Simulation summary

| formula | symmetry | case | method | largest local moment μ_max for a cleavage gap opened by 2.2 Å without relaxation [Bohr magnetons] | maximum local magnetic moment at large rigid separation [Bohr magnetons] |
|---|---|---|---|---|---|
| Co | No. 194 | cleavage along a (0001) plane doped with As at Co sites, 4.78 As per nm² or 1 per 4 primitive cells of the plane, neutral cell, cut between atomic planes 1.98 Å apart | DFT (PBEsol) | 1.76 | 1.76 |